Computed values

According to LDA, Be2Si2P3As [No. 5] has a formation energy of -0.3 eV per atom.